DFT results

## bare W(110), Sn atom (bonded to 4 N, and to 3 W of the surface) of intact adsorbed Sn(NMe2)4, coverage 0.88 per nm²
RPBE ΔSCF on r²SCAN+rVV10 geometries results
remark: not checked against measurements; at best metastable, as a reacted form is lower
core-level Sn 3d5/2 binding-energy shift (relative to Sn bonded to 4 N in gaseous Sn(NMe2)4, after adding the adsorbate-free surface's work function): -1.20 eV

## pristine (10-10)-oriented slab of wurtzite-phase ZnO, Sn atom (in C6H18N3Sn; bonded to 3 N, and to 2 O of the surface) of the adsorbed product of the step Sn(NMe2)4 → Sn(NMe2)3* + NMe2*, adsorbate coverage of 0.75 per nm²
PBEsol ΔSCF on r²SCAN+rVV10 geometries results
remark: not checked against measurements; the product may have lower forms
core-level shift ΔEB of Sn 3d5/2 referenced to Sn bonded to 4 N in isolated TDMASn molecules: 0.51 eV